DFT results

When the removal of one surface atom as ZnCl2(g) on amorphous InGaZnO4 with 6.0 HCl nm⁻² adsorbed on the clean surface (1.16 nm² cell) is calculated with rev-vdW-DF2//r2SCAN+rVV10 (remark: not checked against measurements; a rebuilt layer, which a real surface needn't reach; an upper bound; one patch of a glass that a learned potential made), the energy of removal at the most favourable site found, using surface ligands where any are needed is 1.75 eV.

When an O atom (of a hydroxyl; neighbours Zn at 2.00 Å (which has 3 O), Zn at 2.03 Å (4 O), Zn at 2.08 Å (5 O); H at 1.008 Å; 1.01 Å from the defect) at interstitial H (charge -1; as a hydroxyl; nearest metals Zn at 2.3 Å, Zn at 2.3 Å, Zn at 2.6 Å, Zn at 2.7 Å and Zn at 2.9 Å) in amorphous In-Zn oxide (In:Zn = 1:5) is calculated with HSE06 ΔSCF on r2SCAN geometries (remark: a learned potential made the glass; it may ionize in a larger cell; metals trap two of the electrons, and in HSE06 such forms are almost never as stable as charge +1; without the cell's charged background, about 0.2 eV higher per unit of positive charge), the ΔBE(O 1s) relative to the O mean in the defect-free film is 0.58 eV.

When the gas-phase reaction RuI3 + SiH4 → RuHI2 + SiH3I is calculated with r2SCAN-D4//PBE0-D3(BJ) (remark: not checked against measurements), the 298 K reaction enthalpy is 14.7 kJ/mol.

When Si3Ge (P-4m2) with Al on 2.08% of the Si sites (7.5×10²⁰ cm⁻³) (ordered alloy, periodic array of neutral dopants, site beside 2 Si and 2 Ge, at the undoped r2SCAN lattice, site symmetry mm2) is calculated with DFT-r2SCAN (remark: not checked against measurements; another form is close in energy, and other methods may prefer it), the average distance from Al to its nearest neighbors is 2.432 Å, the length of the shortest bond to aluminum is 2.424 Å, the max. Al NN distance is 2.440 Å, the Al offset from the regular lattice position is 0.01 Å, the mean NN distance d_NN of the replaced atom (undoped host) is 2.379 Å and the mean lattice strain Δa/a on cell relaxation is 0.124 %.